Computed values

formula; space group; case; theory; remark; result; observed
Ca2Mg3Pd2; C2/m, no. 12; (001) in-plane biaxial strain of +2%; HSE; -; theoretical band gap 0.00 eV; -
La6BiPSe4; C2/m, no. 12; -; HSE; -; energy of formation -1.99 eV per atom; -
lithium indium telluride; P-3m1, no. 164; at 6 GPa; MACE-MPA-0 (machine-learned potential); -; volume 23.9 Å³ per atom; -
AgBiF4; P4/mmm, no. 123; -; PBEsol+D3(BJ); doubtful; hole mass (harmonic mean over directions) 4.211 m_e; -
ZrOsGe; P-62m, no. 189; -; HSE; -; energy of formation -0.75 eV per atom; -
Hf4GaSi; I422, no. 97; -; r²SCAN; -; volume 19.1 Å³ per atom; -
NaSiH; P21/m, no. 11; -; GGA-PBEsol; -; energy of formation -0.07 eV per atom; -
BaWO4; I41/amd; -; HSE; -; theoretical band gap 6.04 eV; -
BaSrScNbO6; Cm, no. 8; -; r²SCAN; -; "mean electronic relative permittivity 4.633; long-wavelength refractive index (mean over directions) 2.152"; -
Ti3AlC2; P63/mmc; -; HISS; -; theoretical band gap 0.00 eV; band gap = 0 eV (MAX phase, a metal, no gap)
Al5P4Sb; I-4m2; -; PET-OMat-S (machine-learned potential); -; volume 22.5 Å³ per atom; -
Ta3W2Nb; P4/mmm; -; HSE; -; energy of formation -0.06 eV per atom; -